First-principles data

Compound & Symmetry & Method & Remark & Result \\
\hline
Hf$_3$GaC$_2$ (hafnium gallium carbide) & P6$_3$/mmc & r2SCAN & - & percent change of axes for 1 percent of volume (a) 0.30; percent change of axes for 1 percent of volume (c) 0.39 \\
MgTiNi$_2$Sb$_2$ (magnesium titanium nickel antimonide) & I$\bar{4}$2d & r2SCAN with spin–orbit coupling & The undoped crystal's own electrons and holes change the coefficient by 10 μV/K or more up to 10¹⁹ per cm³ at 600 K and up to 10²⁰ at 900 K, and the second set's often at heavier doping and lower temperature too. Those values hang on the gap, and on giving electrons and holes the same relaxation time. HSE06 gives these bands a gap of 0.54 eV & undoped Seebeck coefficient (300 K) 60 μV/K; undoped Seebeck coefficient (600 K) 67 μV/K; undoped Seebeck coefficient (900 K) 83 μV/K \\
ScVO4 & P2/c & r2SCAN & - & electronic permittivity 6.02; ionic permittivity 55.1; refractive index 2.45; birefringence 0.207; reflectance below the gap 0.177; electronic polarisability 9.15 Å³ per formula unit \\
AlAs$_3$O$_9$ & Cc & r2SCAN & - & electron Frohlich coupling 1.92; electron polaron binding 147 meV; electron polaron mass 0.77 m_e; mean longitudinal polar phonon 75 meV \\